an extra Ir atom in amorphous GeO2, charge 0, mean over cells
functional: r2SCAN
remark: a learned potential made the glass
atoms-in-molecules charge of Ir in the pre-migration state: 0.54 e
total magnetisation at the starting point of the migration path: 1 Bohr magnetons
minimum Ir–neighbour separation at the beginning of the migration path: 1.92 Å
distortion energy of the amorphous matrix in the initial state of migration: 7.45 eV

cubic RuTi (space group Pm3̄m, no. 221), vacancy-mediated migration of Ir, on Ru's site, paired with a vacancy of Ru
functional: r2SCAN
QB(Ir, TS) from Bader charge analysis: -1.31 e
magnetic moment of Ir at the transition state: 0.06 Bohr magnetons
relaxation volume at the saddle point: 0.7 Å³
d_min(Ir-Ti) at the TS: 2.42 Å
d_min(Ir-Ru) at the TS: 2.69 Å